L11 CuPt by DFT (r2SCAN) -> DOS near E_F (about ±0.2 eV) 0.402 states/eV per atom, mean Fermi velocity ⟨v_F⟩ 7.917 10⁵ m/s
alpha-Pa by DFT (PBEsol) -> DOS near E_F (about ±0.2 eV) 2.433 states/eV per atom, mean Fermi velocity ⟨v_F⟩ 4.633 10⁵ m/s